First-principles data

Crystal & Space group & Functional & Result \\
\hline
hexagonal NiKCl$_{3}$ & P6$_{3}$cm, No. 185 & r2SCAN+U+rVV10 & calculated minimum direct band gap 3.41 eV \\
ZrNbTe & P4/nmm & r2SCAN+rVV10 & net spin moment 0.00 Bohr magnetons per atom \\